First-principles data

At the DFT (r2SCAN) level, an O atom (bonded to 1 In, 1 Ga and 1 Zn; 3.63 Å from the defect) at an O vacancy (charge 0; the missing O was bonded to 2 In and 2 Zn; nearest metals In at 1.8 Å, In at 2.2 Å, Zn at 2.5 Å and Zn at 2.6 Å) in low-density amorphous structure of InGaZnO₄ at 5.24 grams per cubic centimetre (remark: not checked against measurements; a learned potential made the glass; with the core hole its sign may differ) shows an O 1s BE shift (initial state only) vs. mean O BE of the defect-free film of 0.48 eV and an O 1s binding energy shift without final-state effects, relative to the same atom in the absence of the defect of -0.15 eV.